PBE+D3(BJ)-ATM run on SnZrO3 in R3m (remark: without LO-TO splitting) finished: highest phonon wavenumber at q = 0 (without LO–TO splitting) = 572 cm^-1
PBEsol run on BST50 in P4mm (remark: without LO-TO splitting) finished: highest phonon wavenumber at q = 0 (without LO–TO splitting) = 748 cm^-1
PBEsol run on SrPbTi2O6 in Pmm2, +0.8% biaxial strain in the (100) plane (remark: without LO-TO splitting) finished: highest phonon wavenumber at q = 0 (without LO–TO splitting) = 694 cm^-1
PBE+D3(BJ) run on ZrMoS4 in P-6m2 (remark: without LO-TO splitting) finished: highest phonon wavenumber at q = 0 (without LO–TO splitting) = 425 cm^-1
r2SCAN run on FePt2Ni in P4/mmm (remark: without LO-TO splitting) finished: highest phonon wavenumber at q = 0 (without LO–TO splitting) = 230 cm^-1
MACE-MPA-0 (machine-learned potential) run on CuAgCl2 in P-4m2, at 1 GPa (remark: without LO-TO splitting) finished: highest phonon wavenumber at q = 0 (without LO–TO splitting) = 216 cm^-1
MACE-MPA-0 (machine-learned potential) run on SrAl2HfO6 in R32 (remark: without LO-TO splitting) finished: highest phonon wavenumber at q = 0 (without LO–TO splitting) = 776 cm^-1
PET-MAD-S 1.6+D3(BJ) (machine-learned potential) run on LiHgP in F-43m, +3% biaxial strain in the (111) plane, other dimensions held (remark: without LO-TO splitting) finished: highest phonon wavenumber at q = 0 (without LO–TO splitting) = 250 cm^-1